Calculated properties

According to r2SCAN+rVV10, SnAsTe<sub>3</sub> (P2<sub>1</sub>/m) has a C44 of 15.7 GPa, a C55 of 13.0 GPa, a C66 of 6.8 GPa, a C15 of -1.9 GPa, a C25 of -2.7 GPa and a C35 of 8.4 GPa.
According to r2SCAN, CaB<sub>9</sub>N (R-3m) has a C11 of 487 GPa, a C12 of 105 GPa, a C13 of 76.1 GPa, a C33 of 428 GPa, a C44 of 170 GPa and a C14 of -46.3 GPa.